Computed values

Within HSE06 on r2SCAN geometries, an O atom (bonded to 2 Ga and 1 Zn; 3.56 Å from the defect) at an O vacancy (charge +2; the missing O was bonded to 1 Ga and 3 Zn; nearest metals Ga at 2.0 Å, Zn at 2.1 Å, Zn at 2.7 Å, Zn at 2.8 Å and Ga at 3.4 Å) in In-Ga-Zn oxide (amorphous, 1:3:6 metal atomic ratio) (remark: such values missed their lab check; a learned potential made the glass) is found to have an oxygen-17 quadrupolar coupling C_Q of 4.46 MHz.